Calculated properties

* α-cristobalite SiO$_2$(101) surface with 4.9 single silanol groups per nm², band of the scissor of CH2 bonded to two C (one mode per cell) at the reacting site before the step O-Ru(EtCp)* + N2H4 → O-Ru(NHNH2)* + EtCpH (earlier: Ru(EtCp)(dmpd) binds at O-H and loses dmpd as Hdmpd; dmpd = 2,4-dimethylpentadienyl), simulation cell of 1.6 nm²: rev-vdW-DF2 (remark: such values missed their lab check in r2SCAN+rVV10) harmonic wavenumber 1420 cm-1
* wurtzite GaN, pair made of a Sn dopant on a Ga site and a F interstitial, charge 0, Cs symmetry, local vibrational mode: the highest of 6, mostly of atoms other than the defect's F: HSE06 at r2SCAN's lattice harmonic wavenumber 814 cm-1
* hydroxylated ($\bar{1}$11) surface of monoclinic HfO$_2$ with 2.3 terminal OH/nm² and 2.3 bridging OH/nm², band of the bend of CH bonded to two C and Ru (the 5th highest in wavenumber of 6 such; 2 modes per cell) at the reacting site after the step O-H* + RuCp2 → O-Ru(C5H5)* + CpH, simulation cell of 1.3 nm²: rev-vdW-DF2 (remark: such values missed their lab check in r2SCAN+rVV10; the product may have lower forms) harmonic wavenumber (intensity-weighted mean) 891 cm-1
* zinc-blende AlAs (space group F$\bar{4}$3m), pair made of a C dopant on an As site and an O dopant on an As site, charge 0, Cs symmetry, local vibrational mode: the 8th highest of 12 found about its light atoms, in a phonon gap: r2SCAN meta-GGA (remark: its lab check passed, but had no case like this; further local modes may be missing) harmonic wavenumber 263 cm-1, harmonic wavenumber (¹³C in place of ¹²C at the defect's C) 262 cm-1
* Ru(0001) with a (2×2) O adlayer at quarter-monolayer coverage in hcp hollows, band of the skeletal bend at CH bonded to two C and Ru (mixed with the antisymmetric Ru-C stretch of CH bonded to two C and Ru; 4 modes per cell) at the reacting site after the step RuCp2 → Ru(C5H5)* + C5H5*, simulation cell of 1.0 nm²: DFT (PBEsol) (remark: such values missed their lab check in r2SCAN+rVV10; the product may have lower forms) harmonic wavenumber (intensity-weighted mean) 587 cm-1
* Ir(111) (clean), band of the Ir-O stretch of O bonded to Ir and Mo (one mode per cell) at the reacting site after the step MoOCl4 → MoOCl3* + Cl*, simulation cell of 1.0 nm²: DFT (PBEsol) (remark: such values missed their lab check in r2SCAN+rVV10; the product may have lower forms) harmonic wavenumber 425 cm-1
* hydroxylated alpha-Al$_2$O$_3$ (0001) carrying 15.3 × 10¹⁴ bridging OH/cm², loss peak (mostly the O-H stretch of OH bonded to two Al; the lower in wavenumber of 2 such) in the infrared difference spectrum (after less before, reacting groups only, field normal to the surface, 20 cm-1 line width) of the step O-H* + SiPh(OMe)3 → O-SiPh(OMe)2* + MeOH, simulation cell of 1.4 nm²: r2SCAN+rVV10 (remark: such values missed their lab check in r2SCAN+rVV10; the product may have lower forms) harmonic wavenumber 3819 cm-1
* β-Si$_3$N$_4$(0001) with 6.0 NH$_2$/nm² and 6.0 NH/nm², band of the symmetric N-H stretch of weakly hydrogen-bonded NH2 bonded to Si (2 modes per cell) at the reacting site after the step N-H* + HfBr4 → N-HfBr3* + HBr, simulation cell of 1.5 nm²: rev-vdW-DF2 (remark: such values missed their lab check in r2SCAN+rVV10; the product may have lower forms) harmonic wavenumber (intensity-weighted mean) 3356 cm-1
* amorphous InGaZnO4 with 6.9 OH per nm², band of the rock of CH2 bonded to C and N (mixed with the rock of CH3 bonded to C; the higher in wavenumber of 2 such; one mode per cell) at the reacting site before the step O-SiH2(NEt2)* + H2O → O-SiH2(OH)* + HNEt2 (earlier: SiH2(NEt2)2 binds at O-H and loses NEt2 as HNEt2), 1.2 nm² cell: DFT (PBEsol) (remark: such values missed their lab check in r2SCAN+rVV10; one small patch, and a learned potential made the glass) harmonic wavenumber 1181 cm-1
* fluorite CaF$_2$, pair made of an O dopant on a F site and an Y dopant on a Ca site, charge +1, Cs symmetry, local vibrational mode: the only one: RPBE at r2SCAN's lattice (remark: may lie within the host's longitudinal optical band) harmonic wavenumber 457 cm-1
* bare Ge(001)-2×1, band of the wag of BH2 bonded to two Ge (one mode per cell) at the reacting site after the step BH3(g) → BH2* + H* (at the two atoms of one dimer (bare Ge and bare Ge)), simulation cell of 2.6 nm²: DFT (PBEsol) (remark: other bonds also changed, which the equation doesn't show; the product may have lower forms) harmonic wavenumber 714 cm-1
* 4H-SiC (space group P63mc), C on Si's site next to N on C's site, 4H polytype, charge 0, Cs symmetry, local vibrational mode: the 3rd highest of 3, mostly of atoms other than the defect's C and N, in a phonon gap: PBEsol at r2SCAN's lattice (remark: its lab check passed, but had no case like this) harmonic wavenumber 692 cm-1
* Si(100)-(2×1), with one H on each dimer atom, band of the Si-H stretch of SiH bonded to three Si (the higher in wavenumber of 2 such; 2 modes per cell) at the reacting site after the step Si-H* + Mo(NtBu)2(NMe2)2 → Si-Mo(NtBu)2(NMe2)* + HNMe2, 1.2 nm² cell: DFT (PBEsol) (remark: the product may have lower forms) harmonic wavenumber (intensity-weighted mean) 2112 cm-1
* cubic Sc$_2$O$_3$, pair made of a N dopant on an O site and a Zr dopant on a Sc site, charge -2, C1 symmetry, local vibrational mode: the only one: RPBE at r2SCAN's lattice (remark: its lab check passed, but had no case like this; may lie within the host's longitudinal optical band) harmonic wavenumber 712 cm-1